Calculated properties

Compound  Symmetry  System  Method  Remark  Net spin moment of the cell [μB]  Largest spin moment on one atom [μB]
AgNCO  P2<sub>1</sub>/m  Cl-for-O substitution, on 1 of 8 sublattice sites  optB88-vdW  doubtful: the moment doesn't fit the electron count, so bands are partly filled on this k-mesh  0.799  0.133
Cu2HgSiSe4  Pmn21  Fe substituting for Si, 1 in 4  SCAN+rVV10  -  4  3.491
8H-carborundum  -  Pd-for-Si substitution (site 1 of 4), dopant: Pd, 12.5%  TPSS  doubtful  0.411  0.120
diindium pentatelluride  C2/m  neutral vacant Te site (next to 4 Te), 35 atoms/cell  r2SCAN+rVV10  -  2  0.294